clean amorphous InGaZnO4 surface, surface Ga atom (bonded to 3 O, and to Cl of the adsorbate; 1.1 Å below the adsorbate-free surface's top heavy atom) beside reacted Si2Cl6 (split into Cl5Si2 (on O and Zn) and Cl (on Ga)), coverage 0.86 per nm² by HSE06 ΔSCF on r2SCAN+rVV10 geometries (remark: its lab check passed, but had no case like this; one small patch, and a learned potential made the glass; its calibration, in a metal, may not carry over; other products may be lower) => Ga 2p3/2 binding energy (referenced to the vacuum level of the adsorbate-free surface, calibrated to one measured line) 1123.86 eV
polar orthorhombic (Pca21) Hf0.5Zr0.5O2 with Sc on 12.5% of the cation sites and compensating vacancies on 3.12% of the O sites, (111) film at -2% biaxial strain, one quasi-random Hf14Zr14Sc4O62 cell, single domain, axis 1 the long one and 3 along the polarization as counted from fluorite by DFT (r2SCAN) (remark: not checked against measurements; the polar phase is strongly distorted; functionals disagree widely) => stress-form piezoelectric constant (e33) -0.06 C m⁻²
zinc-blende gallium(III) antimonide, B incorporated on the Ga sublattice, neutral by r2SCAN + T-matrix and Boltzmann transport (remark: this method missed its lab check) => κ_L at 300 K with 1 × 10¹⁷ defects/cm³ 36.2 W/mK, phonon thermal conductivity at 300 K and a defect density of 1 × 10¹⁸ cm⁻³ 36.1 W/mK, phononic thermal conductivity at 300 K with 1 × 10¹⁹ defects per cubic centimetre 34.5 W/mK, phononic thermal conductivity at 300 K with 1 × 10²⁰ defects per cubic centimeter 25.9 W/mK, lattice part of the thermal conductivity at 300 K with 1 × 10²¹ defects per cm³ 11.8 W/mK
clean Cu(111) surface, reaction Ru(EtCp)2 → Ru(EtCp)* + EtCp* (Ru(EtCp)2 = bis(ethylcyclopentadienyl)ruthenium) at a full inhibitor layer of acetic acid (bound by AcOH → C2H3O2* + ½ H2; 6.7 per nm²), less one molecule per cell,, 1.48 nm² cell by r2SCAN+rVV10 (remark: not checked against measurements; an unconfirmed saddle; the inhibitors move aside, over an unknown barrier) => ΔE‡ relative to the separated reactants 2.74 eV, activation barrier from the adsorbed state 3.49 eV, shift of the transition-state energy by the inhibitor, inhibited less uninhibited surface, each at its best site 2.88 eV
Br5 C2 La4 in Immm, orthorhombic, r2SCAN structure, axes a < b < c by r2SCAN with spin–orbit coupling + Boltzmann transport with a constant mean free path (remark: not checked against measurements; without dispersion, so weakly bound layers or chains may lie too far apart) => orbital MR (B ⊥ I, Bλ = 100 T nm, three-axis average) 0.86 %, orbital MR (B ⊥ I, Bλ = 1000 T nm, three-axis average) 51 %, longitudinal orbital MR ratio [ρ(B) − ρ(0)]/ρ(0) at Bℓ = 100 T nm, three-axis mean 0.42 %, longitudinal orbital MR ratio [ρ(B) − ρ(0)]/ρ(0) at Bℓ = 1000 T nm, three-axis mean 9.5 %
reaction Ru(chd)(CO)3(g) + 6 Al(C2H5)3(g) → RuAl6(s) + C6H6(g) + 9 C2H4(g) + 9 C2H6(g) + 3 CO(g) + H2(g), chd: 1,3-cyclohexadiene by RPBE//rev-vdW-DF2 (remark: this method missed its lab check, putting depositions too far uphill) => E_elec(products) − E_elec(reactants) -0.57 eV, Gibbs free energy change at 200 °C for gaseous reactants and products each at 1 bar -10.91 eV, Gibbs free energy change at 300 °C for gaseous reactants and products each at 1 bar -12.89 eV, Gibbs free energy change at 400 °C for gaseous reactants and products each at 1 bar -14.82 eV
rhombohedral yttrium oxide fluoride, C interstitial, with the pure elements as reservoirs by rev-vdW-DF2 with HSE06 band edges (remark: a lower state may be missing; not checked against measurements) => E_form (E_F at midgap) 5.71 eV, most stable charge state with the Fermi level at midgap 1 e
sublimation 1/2 Ag2(thd)2(PEt3)2(s) → AgC17H34O2P(g), molecular crystal, space group P-1, 2 formula units per primitive cell by rev-vdW-DF2 (remark: this method missed its lab check on differences between like compounds; this functional's sublimation energies depend on the pseudopotentials) => magnitude of the static lattice energy (vibrations neglected) 150.4 kJ/mol, subl. enthalpy (298 K, ΔE_static − 2RT approximation) 145.4 kJ/mol
gaseous VBr⁻, quartet, anion of: vanadium monobromide by B2GP-PLYP-D3(BJ)//ωB97X-D3(BJ) (remark: a ground state's spin is unsure) => sextet–quartet electronic energy gap, E(sextet) − E(quartet) 0.26 eV
α-aluminium oxide, Mo incorporated on the Al sublattice, in its lowest form at each charge by DFT (r2SCAN) (remark: not checked against measurements) => relaxation volume in charge state -1 with the Fermi level at the valence band maximum 11.0 Å³, charge-state -1 relaxation volume, Fermi level pinned to the conduction band edge 3.1 Å³
ruthenium monoaluminide in Pm-3m, cubic, Mo incorporated on the Ru sublattice by RPBE on r2SCAN geometries (remark: not checked against measurements) => dissolution energy of Mo with elemental bulk Mo and Ru as reference states 1.15 eV
In-substituted wurtzite Al0.75Sc0.25N (12.5% cation-site substitution), stress-free, one quasi-random Al30Sc12In6N48 cell by hybrid DFT (HSE06) (remark: not checked against measurements) => a 3.267 Å, unit-cell edge c 5.110 Å
clean (110) surface of InP, surface In atom (bonded to 3 P, and to N of the adsorbate; 0.1 Å below the adsorbate-free surface's top heavy atom) beside the adsorbed product of the step SiMe3(NMe2) → SiMe3* + NMe2*, coverage 0.68 per nm² by PBEsol ΔSCF on r2SCAN+rVV10 geometries (remark: its lab check passed, but had no case like this; the product may have lower forms) => ΔBE(In 3d5/2) vs. the substrate peak -0.38 eV
H interstitial in an amorphous Ga-Zn mixed oxide (Ga:Zn = 1:2 by moles of metal), 156-atom sample no. 1 by DD-PBE0 + transition-state theory with r2SCAN prefactors (remark: a learned potential made the glass; the activation energy is too high, to judge by measurements) => log10 D (cm²/s) at 100 °C, E_F at the CBM, with trapping in charge state -1 -24.9, log10 D (cm²/s) at 200 °C, E_F at the CBM, with trapping in charge state -1 -19.7, log10 D (cm²/s) at 300 °C, E_F at the CBM, with trapping in charge state -1 -16.3, log10 D (cm²/s) at 400 °C, E_F at the CBM, with trapping in charge state -1 -13.9
crystalline germanium (Fd-3m) with 3.4×10²⁰ cm⁻³ of phosphorus impurities occupying 0.781% of the lattice sites, periodic array of neutral dopants, at the undoped r2SCAN lattice, no spin-orbit coupling, conduction band edge taken at L by DFT (r2SCAN) (remark: not checked against measurements) => energy separation of the Γ valley from the lowest conduction band minimum in the undoped crystal -0.062 eV, Δ(E_Γ − E_c) of the Γ conduction valley on doping -0.016 eV, Δ-valley energy at 0.81 Γ–X relative to the CBM (undoped) 0.346 eV, Δ(E_valley − E_c), doped minus undoped, for the CB valley at 0.81 of Γ→X 0.006 eV
interstitial O at the coincidence interface of Al-terminated θ-CuAl2(001) with Ti(0001), one solute atom per 1.08 nm², matched at 3:15 surface cells, rotated by 15°, Ti strained by 0.1% and -3.6% by DFT (r2SCAN) (remark: this method missed its lab check; an idealized interface, with no sites tried inside the Ti; the partner has distorted; the host has moments that may be an artifact; the interface was relaxed in a higher electronic state; the fracture surfaces are metastable; the conductor would break within itself first) => solute-induced change in the work of separation per solute atom in the Rice-Wang model, solute on the Ti side after fracture (negative = embrittling) -1.08 eV, change in work of separation per unit area (solute on the Ti fracture surface) -0.16 J m-2
SiClI2* → SiClI* + I* on C49 TiSi2(021) (Si-terminated, a < c < b setting) by r2SCAN+rVV10//rev-vdW-DF2 (remark: not checked against measurements; the surface itself rearranges; an adsorbate has partly split) => reaction energy with each species adsorbed separately -0.78 eV
an isolated pair of neutral Mg and Ca atoms, lowest electronic state found, relative to the separate atoms by scalar-relativistic CCSD(T) (remark: not checked against measurements) => interaction energy at a separation of 0.4 Å 1122.0 eV, interaction energy at a separation of 0.45 Å 812.7 eV, interaction energy at a separation of 0.5 Å 597.4 eV, interaction energy at a separation of 0.6 Å 345.1 eV, interaction energy at a separation of 0.7 Å 217.4 eV, interaction energy at a separation of 0.8 Å 147.5 eV
a Ga vacancy with added 2 H near the interface of amorphous SiO2 on amorphous InGaZnO4, 2.6 Å into the amorphous InGaZnO4 from interface 1 by HISS (remark: one site in one model; includes a wider rearrangement of the stack; not checked against measurements) => passivation energy gain relative to 2 free H atoms (positive = bound), for charge +1 both with and without the added atoms 10.46 eV, passivation energy gain relative to 2 free H atoms (positive = bound), for charge -1 both with and without the added atoms 9.76 eV, E_b relative to 2 free H atoms (positive if bound), E_F at midgap of a-InGaZnO4 9.83 eV, total detachment energy of 2 H to free atoms, Fermi level at the conduction band edge of amorphous InGaZnO4 6.97 eV
MoO(C6H6)* → MoO* + C6H6* on Mo(110) by rev-vdW-DF2 (remark: the saddle has no imaginary mode on a rigid slab) => breaking Mo-C bond distance at the TS 2.65 Å, net charge on the adsorbate at the saddle point (Bader partitioning) -1.82 e, zero-point energy contribution to the forward activation barrier -0.02 eV
H2S adsorbed on H-terminated Si(110), with one H on each top Si atom, coverage 0.80 per nm², intact by RPA@PBEsol//r2SCAN+rVV10 (remark: not checked against measurements) => adsorption energy, defined as E(adsorbate/surface) − E(surface) − E(free adsorbate) -0.11 eV
β-Si3N4(0001) with 6.0 NH2 and 6.0 NH per nm², etch step (*N)2(*NH)SiF + HCl(g) + NH3(g) → (*N)2SiClF···*NH2 + NH3(g) (HCl adding across the Si-N back bond (to *NH), with NH3 as the proton's relay), 1.50 nm² cell by HSE06-D3(BJ)//r2SCAN+rVV10 (remark: r2SCAN+rVV10 missed its lab check on barriers; a higher saddle may lie on the way; the saddle covers only a later part of the step) => kinetic barrier from the starting point of the reaction pathway 2.55 eV, saddle-point energy relative to the separated-reactant asymptote 1.23 eV
S at the Σ7 (321)[-111] symmetric tilt grain boundary in fcc Ir, one solute atom per 0.83 nm² by DFT (r2SCAN) (remark: only its sign was checked against measurements) => change in ideal work of separation per segregant atom, Rice-Wang thermodynamic model, segregant at its most favourable site on either fracture surface (negative if embrittling) -3.10 eV, change in work of separation per unit area (solute at its most stable site on either fracture surface) -0.60 J m-2
CCHCHC adsorbed on O-precovered Ru(0001) with 9.8 O atoms per nm², 1.02 nm² cell by optB88-vdW//rev-vdW-DF2 (remark: the same calculation in rev-vdW-DF2 missed its lab check on clean surfaces) => formation energy referenced to gas-phase CH4 and H2 5.00 eV, change in adsorbate binding energy from the clean surface (positive = weakened, negative = strengthened) 1.45 eV
SiGe (space group F-43m) doped with 7.3×10²⁰ cm⁻³ B occupying 3.12% of the Ge sublattice, ordered alloy, periodic array of neutral dopants, at the undoped r2SCAN lattice, no spin-orbit coupling by DFT (r2SCAN) (remark: the same calculation in HSE06 missed its lab check) => calculated ΔE_g (undoped host, same hole density, jellium background) 0.016 eV, optical effective mass m*_opt of the dopant-free host with as many holes and a uniform neutralizing background 0.318 m₀, unscreened plasma energy of the undoped host at the same hole concentration with a jellium background 1.78 eV
Cs–La pair (neutral atoms, isolated), lowest electronic state found, spin-unrestricted by scalar-relativistic ωB97M-V (remark: unlike r2SCAN's) => net number of unpaired electrons at 0.35 Å 2, net number of unpaired electrons at 0.45 Å 0.00, net number of unpaired electrons at 0.7 Å 2, net number of unpaired electrons at 1.3 Å 2, net number of unpaired electrons at 1.6 Å 2, net number of unpaired electrons at 1.8 Å 2
an extra Rh atom in amorphous HfO2, charge 0, mean over cells by HSE06 on r2SCAN geometries (remark: not checked against measurements; a learned potential made the glass) => migration barrier over 10 Å from the lowest-energy site 2.41 eV
zinc-blende boron nitride, Na interstitial by DD-RSH-CAM (remark: the carriers may be the host's own; a lower state may be missing; a further charge may be stable; this method missed its lab check) => highest thermodynamically stable charge state 1 e, lower end of the stable charge-state range 0.00 e
monoclinic ZrO2 in P21/c, interstitial O, charge 0, at a 3-fold site of O, C1 symmetry, local vibrational mode: the only one, mainly a stretch of O-O by HSE06 at r2SCAN's lattice (remark: its lab check passed, but had no case like this) => harm. freq. 1008 cm^-1
interstitial Mg in densified vitreous SiO2, charge 0, mean over cells' lowest sites by PBEsol on r2SCAN geometries (remark: not checked against measurements; the glass is a bond-switching model) => solution energy with respect to elemental bulk Mg 0.47 eV, insertion energy relative to an isolated Mg atom -1.24 eV
gallium mononitride in P63mc, hexagonal, wurtzite structure, in shear on (10-10) along [0001], other stresses relaxed by DFT (r2SCAN) => stiffness of the softest long-wavelength acoustic mode at a shear strain of 21% 48.3 GPa, stiffness of the softest long-wavelength acoustic mode at a shear strain of 31.5% 4.9 GPa
the gas-phase addition Ta((CH3)3CN)(N(CH3)2)3 + CH3OH → Ta((CH3)3CNH)(N(CH3)2)3(CH3O) by PW6B95-D3(BJ)//ωB97X-D3(BJ) (remark: not checked against measurements) => 298 K reaction enthalpy -102.3 kJ/mol